Q: What does CHGNet 0.3.0 (machine-learned potential) give for Heusler LiAg₂In (-1% uniaxial strain along [111])?
A: The E_strained − E_unstrained is 0.167 meV per atom and the uniaxial stress (+ tensile, − compressive) is -0.319 GPa.

Task: estimate the rev-vdW-DF2 result for MoSSe (P-6m2, No. 187) (+6.75% shear strain between [1-100] and [0001]).
Answer: E_strained − E_unstrained 3.785 meV per atom and stress in shear 0.604 GPa

Q: What does r²SCAN give for Ti₂Si₃C₅ (P3m1, No. 156) (-1% uniaxial strain along [0001]) (remark: doubtful: it includes the strain energy of another functional's geometry)?
A: The E_strained − E_unstrained is 1.974 meV per atom.

Task: estimate the GFN1-xTB (tight binding) result for zinc-blende SiSn (+2% uniaxial strain along [111], other dimensions held).
Answer: E_strained − E_unstrained 3.547 meV per atom and uniaxial stress (+ tensile, − compressive) 2.066 GPa